Compound & Space group & Case & Theory & Remark & Result & experimental value \\
\hline
HZO & Cmmm & substitutional copper impurity at the zirconium site (CuZr) & DD-RSH-CAM & - & minimum Cu–O interatomic distance in charge state +3 1.89 Å; off-center displacement of Cu (charge state +3) 0.42 Å; minimum Cu–O interatomic distance in charge state +1 1.93 Å; off-center displacement of Cu (charge state +1) 0.16 Å; minimum Cu–O interatomic distance in charge state 0 1.94 Å; off-center displacement of Cu (charge state 0) 0.12 Å & - \\
non-crystalline Ga-Zn oxide of metal composition Ga:Zn = 1:5 & - & O atom (bonded to 1 Ga and 2 Zn; 2.79 Å from the defect) at an O vacancy holding two H (charge +2; as one H on metal and a hydroxyl; the missing O was bonded to 1 Ga and 3 Zn; nearest metals Ga at 1.7 Å, Zn at 2.1 Å, Zn at 2.1 Å, Zn at 2.3 Å and Zn at 3.4 Å) & LAK on r2SCAN geometries & such values missed their lab check; a learned potential made the glass & nuclear quadrupole coupling constant C_Q of ¹⁷O 4.52 MHz & - \\
noncrystalline SiO2 with a mixed termination of Me3SiO (2.1 per nm²) and OH (2.1 per nm²) & - & etch step (*O)3Si(OH) + HF(g) + NH3(g) → (*O)3SiF + H2O(g) + NH3(g) (HF replacing OH, with NH3 as the proton's relay), initial d(Si-O) = 1.60, 1.61, 1.62, 1.65 Å at the reacting Si, 1.62 Å bond broken, cell area 1.45 nm² & r2SCAN+rVV10 & a proton is already shared or passed in the adsorbed state; one patch of a glass that a learned potential made; one site of one small amorphous model & ZPE correction to Ea (adsorbed state → TS) 0.03 eV; ZPE correction to the coadsorption energy of both molecules before reaction 0.20 eV & - \\
the reactant complex of the gas-phase protolysis RuO(NH2)F3 + NH3 → RuO(NH2)2F2 + HF & - & singlet & r2SCAN-D4//ωB97X-D3(BJ) & not checked against measurements & 298 K enthalpy referenced to the isolated reactants -81.2 kJ mol⁻¹ & - \\
Ru(0001), with a quarter layer of O in hcp hollows (2×2) & - & C atom (bonded to 3 H and Si) of intact adsorbed SiMeCl3, coverage 0.99 per nm² & RPBE ΔSCF on r2SCAN+rVV10 geometries & its lab check passed, but had no case like this; at best metastable, as a reacted form is lower & binding energy of the C 1s photoemission line (zero at the Fermi level, calibrated using one measured line) 284.81 eV & - \\
thermal-mode ALD of WSi2, step 1 WCl5, step 2 SiHCl3, step 3 H2, on the Si-terminated tetragonal WSi2(112) growth surface & - & doses: 10 Pa for 2 s then 100 Pa for 10 s then 100 Pa for 10 s, with 5 s purges & a mean-field microkinetic model on RPBE//rev-vdW-DF2 (worse than guessing on published processes) & this model missed its lab check; some by-products' volatility is assumed; saturation is unsure, as dense layers rebuild the surface; no growth of WSi2; that may be false, as this functional puts deposition too far uphill & net growth per cycle (GPC) of Si at 100 °C -0.019 atoms/nm²; net growth per cycle (GPC) of W at 100 °C 0.00 atoms/nm² & - \\
amorphous In-Ga-Zn-O (In:Ga:Zn = 1:1:2) & - & O atom (bonded to 1 In, 1 Ga and 1 Zn at 1.82 to 2.12 Å), defect-free, melt-quenched sample 8 & r2SCAN with semicore states & such values missed their lab check; a learned potential made the glass & nuclear quadrupole coupling constant C_Q of ¹⁷O 5.37 MHz & - \\
a-Al2O3/a-InGaZn4O7 stack & - & O atom (bonded to 3 Al at 1.73 to 2.01 Å; 1.4 Å from the defect's centre; 2.3 Å into the amorphous Al2O3 from the interface) at an O vacancy with added 2 H (charge +2; 1.4 Å into the amorphous Al2O3 from the interface) in a stack & r2SCAN ΔSCF on HSE06 geometries & atoms' shifts narrowly missed their lab check; one small model of the interface; includes a wider rearrangement of the stack & O 1s core-electron binding energy shift (ΔCEBE), zeroed at the interior average of the amorphous Al2O3 film without the defect 0.57 eV & - \\
silicon & - & cobalt–zinc defect pair (Co_i–Zn_Si), charge 0, spin 1/2, about Cs symmetry, nucleus: Zn with 4 Si at 2.29 to 2.60 Å and 1 Co at 2.40 Å, part of the defect, 2.4 Å from the atom with the most spin & PBEsol on HSE06 geometries & the ground state is unsure; may be spin-contaminated; the sign means little, as η is near 1 & ⁶⁷Zn quadrupolar coupling constant CQ 36.5 MHz & - \\
Sc-segregated Cu(111)/Ru(0001) coincidence interface & - & solute at the most open Cu position (substitutional), 0.72 nm² per solute, 13:12 matched surface cells, 16.1° in-plane twist, -2.7% and -2.7% strain on Ru & r²SCAN & not checked against measurements; an idealized interface, with no sites tried inside the Ru & solute segregation energy, referenced to a substitutional site in bulk Cu (negative values favour segregation) -0.70 eV & - \\
equilibrium [Ti(H2O)6]³⁺ + C6H5O7³⁻ ⇌ [Ti(C6H6O7)(OH)(H2O)2] + 3 H2O in aqueous solution & - & ligand, in any protonation state: citrate & LC-ωPBE-D3(BJ)/SMD//B3LYP-D4 with no outer waters & the same calculation in ωB97M-V/SMD missed its lab check; the method's mean absolute error on like measurements is 10.4 log units & log₁₀ K_bind (25 °C) 34.9 & - \\
CuAu-I ordered InGaAs2 & P-4m2 & Be on Ga's site next to interstitial H, In and Ga in alternate (001) planes (the real alloy is mostly random), charge 0, Cs symmetry, local vibrational mode: the highest of 6, mainly a stretch of As-H & HSE06 at r2SCAN's lattice & the cell may be too small & vibrational wavenumber in the harmonic approximation using a cell with 64 sites and a single k point 2074 1/cm & - \\
NbBr5 on the Si-terminated (10-12) surface of NbSi2 precovered with 5.2 I/nm² & - & lateral cell area: 1.53 nm² & RPBE//rev-vdW-DF2 & a rough estimate, and no saddle; the path's top lies elsewhere & E_barrier for adlayer penetration, from the gas phase 2.27 eV & - \\
zinc-blende ZnS & F-43m & In on Zn's site & DD-RSH-CAM & a lower state may be missing; a charge may not be stable; this method missed its lab check & donor level (+1/0) above Ev 3.70 eV; donor level (+1/0) below Ec 0.39 eV; acceptor level (0/-1) above Ev 3.76 eV; acceptor level (0/-1) below Ec 0.34 eV & ZnS (phase not stated): defect level below the conduction band 0.5 eV (for In, donor, Zn site) \\
uptake of C2O4²⁻ by [Ce(C2O4)2(H2O)4]⁻ in aqueous solution, yielding [Ce(C2O4)3(H2O)2]³⁻ + 2 H2O & - & ligand, in any protonation state: oxalate & LC-ωPBE-D3(BJ)/SMD//B3LYP-D4 with no outer waters & the same calculation in ωB97M-V/SMD missed its lab check; the method's mean absolute error on like measurements is 10.4 log units & log₁₀ K_bind (25 °C) 8.2 & - \\
rock-salt ZrN & Fm-3m & Ag migration by the vacancy mechanism, path: the lowest for long-range travel, on Zr's site, paired with a vacancy of Zr & RPBE & not checked against measurements & diffusion barrier 3.10 eV & - \\
amorphous In-Ga-Zn-O (In:Ga:Zn = 1:1:4) & - & Ga atom (bonded to 4 O; 2.65 Å from the defect) at interstitial H (charge -1; as H on metal; nearest metals Zn at 1.6 Å, Ga at 2.2 Å, Ga at 2.6 Å, Ga at 3.0 Å and Zn at 3.1 Å) & r²SCAN & such values missed their lab check; a learned potential made the glass; usually not the lowest form at this charge; includes a lasting rearrangement of the glass & C_Q(⁷¹Ga) -27.0 MHz; asymmetry ηQ of the quadrupole coupling tensor 0.20 & - \\
bare Cu2O (111) substrate & - & surface O atom (bonded to 2 Cu, and to Si of the adsorbate; 0.3 Å above the adsorbate-free surface's top heavy atom) beside reacted SiH4 (split into SiH3 (on Cu and O) and H (on Cu)), at a coverage of 0.81/nm² & r2SCAN+rVV10 & another termination may be more stable; the surface is metastable, as it has a lower form; includes a rearrangement of the slab; other products may be lower & min. O-Cu bond distance 1.84 Å; longest O-Cu bond distance 2.01 Å; O(surface)-Si(adsorbate) bond distance 1.63 Å & - \\
gallium arsenide & - & hydrogen–beryllium defect pair (H_i–Be_Ga), charge 0, atom: As with 1 Be at 2.23 Å and 3 Ga at 2.45 Å, 2.2 Å from the defect & HSE06 ΔSCF on r2SCAN geometries & such values missed their lab check; one k-point can split like atoms by about 0.3 eV & change in arsenic 3d binding energy from its perfect-crystal value -0.14 eV & - \\
non-crystalline Ga-Zn oxide of metal composition Ga:Zn = 1:1 & - & Ga atom (with a share of the trapped electrons; neighbours O at 1.85, 1.92 and 1.94 Å; nearest metal Zn at 2.43 Å; 1.47 Å from the defect) at an O vacancy with one H 2.8 Å away (charge -1; as H on metal; the missing O was bonded to 2 Ga and 1 Zn; the metals nearest to the vacant site are Ga at 1.5 Å, Zn at 1.9 Å, Ga at 2.1 Å, Zn at 3.3 Å and Ga at 3.4 Å) & HSE06 ΔSCF on r2SCAN geometries & not checked against measurements; a learned potential made the glass; metals trap two of the electrons; without the cell's charged background, about 0.2 eV higher per unit of positive charge & Ga 2p BE shift vs. mean Ga BE of the defect-free film -0.65 eV & - \\
gallium nitride & - & fluorine–vacancy defect pair (F_i–V_Ga), net magnetization 1 μB (q = +1), 2 μB (q = 0) & HSE06 & the spin is unsure; may be a broken-symmetry spin state; the same atoms are lower as another defect; such barriers missed their lab check, and real ones can be far lower & classical barrier to hole trapping by the defect in charge state 0, from configuration-coordinate curves 0.09 eV; Marcus barrier for hole capture in charge state 0 0.13 eV & - \\
MgO & Fm-3m & F on O's site next to N on O's site, charge +1, spin 1/2, about C2 symmetry, nucleus: O with 6 Mg at 2.08 to 2.14 Å, 2.96 Å from the atom with the most spin, mean of 2 alike & PBEsol on HSE06 geometries & - & ¹⁷O hyperfine coupling (Axx + Ayy + Azz)/3 0.04 MHz; anisotropic part b of the ¹⁷O hyperfine interaction (A∥ = a_iso + 2b) -2.27 MHz; quadrupolar coupling constant χ of oxygen-17 0.35 MHz; spin-up minus spin-down electron count in the atom's Voronoi cell 0.012 electrons & - \\
O vacancy with added H and OH near the interface of amorphous SiO2 on monolayer MoS2 & - & 1.8 Å into the a-SiO2 from interface 1 & HISS & one site in one model; shallow levels aren't counted; a lower structure may be missing & equilibrium defect charge for any Fermi-level position within the band gap of monolayer MoS2 0.00 e & - \\
AlOs & Pm-3m & substitutional palladium impurity at the aluminum site (PdAl), Δμi ≤ 0 and vacancy E_f ≥ 0 as the only bounds on the rich limits, no limits from other compounds & RPBE on r2SCAN geometries & not checked against measurements & Pd impurity formation energy in the Os-rich limit, referenced to bulk Pd 1.31 eV; Pd impurity formation energy in the Al-rich limit, referenced to bulk Pd 2.04 eV & - \\
2H-MoS2 & P63/mmc & F on S's site next to O on S's site, 2H polytype, at the measured lattice, charge 0, Cs symmetry & r²SCAN & - & average O–Mo bond length over 3 bonds to the defect O 2.036 Å; average F–Mo bond length over 2 bonds to the defect F 2.149 Å; net μ_spin 1 Bohr magnetons & - \\
theta-Al2O3 & C2/m & vacancy of Al next to interstitial H, charge +1, spin 3/2, on the Al site with 4 O at a mean 1.77 Å, about Cs symmetry, nucleus: Al with 4 O at 1.75 to 1.80 Å, 3.38 Å from the atom with the most spin, mean of 2 alike & HSE06 & the isotropic part lacks core polarization & principal ²⁷Al hyperfine coupling of smallest magnitude -4.30 MHz; intermediate-magnitude principal component of A(²⁷Al) -4.90 MHz; principal ²⁷Al hyperfine coupling of largest magnitude -5.30 MHz & - \\
Si–H bond-breaking reaction of Si(OSiH3)2(SiH3)–H, a cluster model for native SiO_x on Si, with NH2O⁻(aq) & - & microsolvated by 3 extra waters, 1 mol/L etchant, associative route & LC-ωPBE-D3(BJ)/SMD//B3LYP-D4 & this method missed its lab check; the change with temperature is unreliable & log10 of the per-bond transition state theory rate in s⁻¹ at 80 °C in 1 M etchant 5.6 & - \\
amorphous In-Ga-Zn oxide (In:Ga:Zn = 3:2:1) & - & O atom (bonded to 3 In and 1 Ga; 3.06 Å from the defect) at an O vacancy (charge 0; the missing O was bonded to 2 In and 1 Ga; nearest metals In at 1.7 Å, In at 1.9 Å, Ga at 2.6 Å, Ga at 3.1 Å and Ga at 3.4 Å) & HSE06 on r2SCAN geometries & such values missed their lab check; a learned potential made the glass & nuclear quadrupole coupling constant C_Q of ¹⁷O 4.05 MHz & - \\
decomposition of adsorbed CHCHCCHCO to adsorbed CHCHCCH and adsorbed CO on the Ir(100) surface & - & - & harmonic transition-state theory on optB88-vdW//rev-vdW-DF2 & the same calculation in rev-vdW-DF2 missed its lab check on barriers & log10 k_fwd (s⁻¹) at 200 °C 9.5; log10 k_fwd (s⁻¹) at 300 °C 10.1; log10 k_fwd (s⁻¹) at 400 °C 10.6; lg(k_rev/s⁻¹) at 300 °C, site-normalised, unit coverages 0.3 & - \\
cobalt disilicide & Fm-3m & bismuth diffusing by the vacancy mechanism, on the Si sublattice, in a pair with one Si vacancy & r²SCAN & this method missed its lab check & activation energy for diffusion with a frozen-in vacancy concentration 0.55 eV & - \\
C interstitial near the Al2O3/4H-SiC(0001) interface & - & Si-face (0001) 4H-SiC/a-Al2O3 interface 1, 3.1 Å on the Al2O3 side, bonded to 1 Al + 2 O in the +2 state and to 4 Al in the -4 state & HISS & one site in one model; includes a wider rearrangement of the stack; the defect moves or rebonds away from this site; its depth differs with its charge; the same calculation in HSE06 missed its lab check & defect effective U parameter centered on charge state -2 -0.90 eV & - \\
interstitial Mg in amorphous La2O3 & - & EF halfway between the valence and conduction band edges & r²SCAN & not checked against measurements; a learned potential made the glass & most stable charge state 2 e & - \\